Calculated properties

## monoclinic Co1 Cu1 Mn1 Se3 [P2_1/m]
r2SCAN+rVV10 results
nearest-neighbour bond length d(Co–Se): 2.31 Å
nearest-neighbour bond length d(Cu–Se): 2.40 Å
nearest-neighbour bond length d(Mn–Se): 2.45 Å

## orthorhombic Ag1 Ba1 Ca1 Zn1 [Amm2]
DFT-r2SCAN results
DOS(EF): 0.71 per eV per atom